Computed values

Task: estimate the r2SCAN+rVV10 result for ZnAl2Te4 (I-4).
Answer: cell volume per atom 30.4 Å³ per atom

Task: estimate the r2SCAN+rVV10 result for trigonal RbTlCdBr<sub>6</sub> (P312).
Answer: cell volume per atom 36.0 Å³ per atom

Q: What does r2SCAN+rVV10 give for monoclinic K<sub>3</sub>AcSb<sub>2</sub>Se<sub>6</sub> (C2/m)?
A: The cell volume per atom is 30.6 Å³ per atom.

Q: What does r2SCAN+rVV10 give for Cs3MnZr7Cl20 (R-3c)?
A: The cell volume per atom is 26.7 Å³ per atom.